{"formula": "amorphous SiO2 with 4.1 OH per nm²", "case": "reaction [C2H2N3]* + Ru(tmm)(CO)3 → [C2H2N3]Ru(tmm)(CO)2* + CO (Ru(tmm)(CO)3 = tricarbonyl(trimethylenemethane)ruthenium) at a full inhibitor layer of 1,2,4-triazole (bound by triazole + OH* → C2H2N3* + H2O; 3.4 per nm²), 1.45 nm² cell, gas at 10 Pa", "xc": "transition-state theory on optB88-vdW//r2SCAN+rVV10", "remark": "not checked against measurements; an unconfirmed saddle; one patch of a glass that a learned potential made; the slab has a lower form; with estimated vibrations", "Arrhenius activation energy of the reaction from the adsorbed state (250 °C) [eV]": 1.76, "log10 of the rate constant of the reaction from the adsorbed state in s⁻¹ (250 °C)": -5.0, "log10 of the reverse rate constant in s⁻¹ (250 °C)": 4.3, "log10 of the reaction probability per collision (250 °C)": -16.3}